DFT results

When the reaction O-H* + Hf(NMe2)4 → O-Hf(NMe2)3* + HNMe2 (Hf(NMe2)4 = tetrakis(dimethylamido)hafnium) at a full inhibitor layer of trimethoxy(propyl)silane (bound by Si(nPr)(OMe)3 + H* → SiC5H13O2* + CH4O; 2.8 per nm²) on amorphous SiO2 with 4.1×10¹⁴ OH/cm² (lateral cell area: 1.45 nm²) is calculated with HSE06-D3(BJ)//r2SCAN+rVV10 (remark: not checked against measurements; one patch of a glass that a learned potential made; the slab has a lower form), the overall reaction energy, separated reactants to separated products is 0.60 eV.

We ran rev-vdW-DF2 on NH* + * → H* + N* on Al/Co-terminated CoAl(110), with * a surface site (remark: not checked against measurements) and found that its reaction energy at infinite separation of the adsorbed species is -0.18 eV.

We ran r2SCAN on r2SCAN+rVV10 geometries on the reaction Hf-O + H2O → Hf-OH + H-O of one molecule with one Hf-O bond in Hf2Si2O5N2 with an amorphous structure (at one 1.89 Å bond picked as typical, with the attacked Hf bonded to 3 O and 2 N, and the leaving O to 1 Si and 1 Hf at an angle of 157° to the bond) (remark: the same calculation in r2SCAN+rVV10 missed its lab check on reaction energies; a learned potential made the glass; the search is unsure in glasses with a metal; the attacked bond doesn't fully break) and found that its reaction energy relative to the gas-phase molecule and the pristine glass (negative = exothermic) is 0.58 eV.

When the etch step *RhF2 + *F → RhF3(g) (the Rh is an adatom, and takes F from the terrace) on Rh(111) whose terrace holds 1.0 F atoms per nm² (lateral cell area of 0.99 nm²) is calculated with RPBE//r2SCAN+rVV10 (remark: not checked against measurements; its electronic state is in doubt; r2SCAN+rVV10's magnetism here may be an artefact), the surface reaction energy before product desorption is 0.41 eV and the energy of reaction forming the adsorbed product, lowest-energy structure found is -0.12 eV.

When the reaction HCO* → CO* + H* on Al/Ir-terminated IrAl(110) is calculated with r2SCAN+rVV10//rev-vdW-DF2 (remark: not checked against measurements), the reaction energy at infinite separation of the adsorbed species is -1.27 eV.

We ran rev-vdW-DF2 on the decomposition of chemisorbed or physisorbed Ti(CH3) to surface-bound Ti(CH2) and H on N/Ti-terminated TiN(100) (remark: this method puts whole depositions too far uphill) and found that its reaction energy at infinite separation of the adsorbed species is 0.85 eV.

When the reaction SiIN(CH3)2* → SiN(CH3)2* + I* on Si-terminated ZrSi2(021) (axes c < a < b) is calculated with optB88-vdW//rev-vdW-DF2 (remark: not checked against measurements), the reaction energy at infinite separation of the adsorbed species is -0.81 eV.

When the decomposition of surface-bound CH2CHCCH2 to surface-bound CH2CHCCH and hydrogen adatom on Mo(110) is calculated with optB88-vdW//rev-vdW-DF2 (remark: not checked against measurements), the reaction energy at infinite separation of the adsorbed species is -0.67 eV.